Simulation summary

DFT (PBEsol) predicts that the magnesium zinc germanide MgZnGe [P6₃/mmc] (remark: doubtful) has a density of states within about 0.2 eV of the Fermi level of 0.251 states/eV per atom.
MS0 predicts that TiNi austenite has a density of states within about 0.2 eV of the Fermi level of 1.155 states/eV per atom and a mean Fermi velocity of 3.692 10⁵ m/s.
r2SCAN meta-GGA gives TiMoCN [R3m] a density of states within about 0.2 eV of the Fermi level of 0.367 states/eV per atom and a mean Fermi velocity of 5.505 10⁵ m/s.
BEEF-vdW predicts that the Rh-Ru compound RhRu₇ [Fm3̄m] (with the lattice vectors of RhCo₇) has a density of states within about 0.2 eV of the Fermi level of 0.811 states/eV per atom.
SCAN+rVV10 gives Ti2Pt3 [Immm] a density of states within about 0.2 eV of the Fermi level of 0.775 states/eV per atom.
DFT (PBEsol) gives the barium copper telluride BaCuTe₂ [P4/nmm] (+1% biaxial strain in (001), no Poisson relaxation) a density of states within about 0.2 eV of the Fermi level of 0.240 states/eV per atom, an energy relative to the unstrained cell of 2.033 meV/atom and a mean in-plane stress, positive in tension of 1.030 GPa.
HSE06 hybrid DFT predicts that Sb2CuTe4 [P3m1] has a density of states within about 0.2 eV of the Fermi level of 0.347 states/eV per atom.
DFT (PBEsol) predicts that the lithium oxide LiO₃ [Imm2] (+2.4% shear deformation between [010] and [100]) has a density of states within about 0.2 eV of the Fermi level of 0.189 states/eV per atom, a mean Fermi velocity of 3.521 10⁵ m/s, an energy relative to the unstrained cell of 0.511 meV/atom and a shear stress of 0.731 GPa.